First-principles data

- Nb1 O4 Ti1 in I-4m2, under uniaxial strain of +1.6% in the [110] direction, other dimensions fixed: MACE-MPA-0 (machine-learned potential) energy relative to the unstrained cell 2.318 meV/atom, uniaxial stress, positive in tension 3.633 GPa
- Ni1 Pd2 Pt1 Si2 in P-4m2, +1.5% (100) biaxial strain: PBEsol volume 15 Å³ per atom